formula  symmetry  theory  ⟨dNN⟩ (Se site, 6-fold coordination) [Å]
PbCdSn2Se4  P2/m  DFT (r2SCAN)  2.993